Calculated properties

Formula	System	Theory	Center-of-mass distance from the midplane of the sheet [Å]	Lateral offset d_∥ of the centre of mass relative to the defect centre [Å]	Acute angle between the molecule's axis and the sheet's normal [degrees]	Atoms-in-molecules (AIM) net charge of the molecule [e]	Shortest Cl(molecule)–O(sheet) distance [Å]	Cl-Cl bond length in the molecule [Å]
Cl2/graphene (one molecule, free-standing sheet, one C6 ring missing, 6 rim C replaced by O)	at the penetration transition state	r2SCAN+rVV10	1.02	0.19	11	0.01	2.85	1.969